Computed values

Within r²SCAN+D3(BJ), the point defect As_Si in NbSiSe [P4/nmm, no. 129] (substituted fraction x = 1/8) is found to have a substitution energy of 0.75 eV.
The point defect Ni_Pd in Ca4PdAg [P4/mcc, no. 124] (substituted fraction x = 1/4) was studied in LDA, where its density of states within about 0.4 eV of the Fermi level equals 0.718 states/eV per atom.
Within HISS, the (110) face of thortveitite-type Ca2As2O7 (film thickness 11.1 Å) (remark: doubtful: the cells may differ in a second way, such as a distortion that only some of them made, so their differences needn't come from the stated change) is found to have a theoretical smallest direct gap of 6.686 eV.
Within r²SCAN, the point defect C_N in HfMoN [P4/nmm, no. 129] (substituted fraction x = 1/8) is found to have a substitution energy of 1.79 eV.
Within HSE03, AlSiP3 [Pnma] is found to have a theoretical smallest direct gap of 1.725 eV.
The (100) face of HfNbAu [P4/nmm, no. 129] (film thickness 8.5 Å) was studied in r²SCAN, where its surface energy equals 2.18 J/m2.
The (110) face of MgGa2GeO6 [C2/c, no. 15] (film thickness 12.9 Å) was studied in HSEsol, where its theoretical band gap equals 4.03 eV.
The point defect Vac_Cr⁰ (13-fold site) in Cr5Ir [P4/mmm, no. 123] (24-site supercell, μ_Cr at the Cr-rich limit) was studied in PBEsol, where its formation energy equals 1.34 eV.
The (110) face of FePt4 [I4/m, no. 87] (film thickness 8.7 Å) was studied in PBEsol+DMFT, where its theoretical band gap equals 0.00 eV.
A (100) film of Ca2AlF8 (about 13 Å thick (on the ordered crystal's own axes), with Sr for the outermost Ca) was studied in HSE06, where its theoretical band gap equals 0.00 eV.
The (11-20) face of GaB3N3P [P3m1, no. 156] (film thickness 4.3 Å) was studied in PBEsol, where its electron affinity equals 4.71 eV.
Within HSE06, the (010) face of CsMgTlTe2 [C2/m, no. 12] (film thickness 4.7 Å) is found to have a theoretical smallest direct gap of 2.881 eV.
The point defect Vac_Ru⁰ in ZrRu2Si2 [I4/mmm, no. 139] (vs. pure elements, 25 atoms/cell) was studied in r²SCAN+D3(BJ)-ATM (remark: doubtful: it includes the strain energy of another functional's geometry), where its formation energy equals 2.35 eV.
Within HSEsol, Ca4Zn2N2BiSb [Pm, no. 6] is found to have a hole mass (harmonic mean over directions) of 0.160 m_e and an energy of mixing from Ca2ZnNBi and Ca2ZnNSb in the P21/m structure of 1.139 meV/atom.
Within PBEsol, the (100) face of BeZnS2 [Pna21, no. 33] (film thickness 6.2 Å) is found to have an electron affinity of 3.14 eV.
Within r²SCAN, the (110) face of RuPtP [F-43m, no. 216] (film thickness 3.9 Å) is found to have a work function of 5.06 eV.